CsGeO6Cl (P312) was studied in PBEsol, where its V/N equals 14.6 Å3/atom.